Computed values

r2SCAN with spin–orbit coupling + Boltzmann transport gives FeSi-type AlPt (remark: the same calculation in r2SCAN missed its lab check) an electron mean free path λ at 295 K, from the ρλ product and the phonon-limited resistivity of 13.5 nm and a current-weighted electron MFP at 295 K of 16.0 nm.

PBEsol + Boltzmann transport gives B1 TaC (remark: the same calculation in r2SCAN missed its lab check; the phonons aren't converged; the mean free path is too short for Boltzmann transport to be reliable) an electron mean free path λ at 295 K, from the ρλ product and the phonon-limited resistivity of 4.52 nm and a current-weighted electron MFP at 295 K of 4.68 nm.

RPBE + Boltzmann transport predicts that YPd (Cmcm) (remark: the same calculation in r2SCAN missed its lab check) has an electron mean free path λ along a at 295 K, from the ρλ product and the phonon-limited resistivity of 8.67 nm, a phonon-limited electron mean free path at 295 K along the b axis, calculated as ρλ divided by the phonon-limited resistivity of 9.15 nm, an electron mean free path λ along c at 295 K, from the ρλ product and the phonon-limited resistivity of 8.66 nm, a current-weighted electron MFP along a at 295 K of 9.64 nm, a current-weighted electron MFP along b at 295 K of 9.57 nm and a c-axis electron mean free path at 295 K (current-weighted average) of 9.22 nm.

r2SCAN + Boltzmann transport gives Pd5ZnP (P4/mmm) (remark: this method missed its lab check) an electron mean free path λ along a at 295 K, from the ρλ product and the phonon-limited resistivity of 13.5 nm, an electron mean free path λ along c at 295 K, from the ρλ product and the phonon-limited resistivity of 11.5 nm, a current-weighted electron MFP along a at 295 K of 14.7 nm and a c-axis electron mean free path at 295 K (current-weighted average) of 12.3 nm.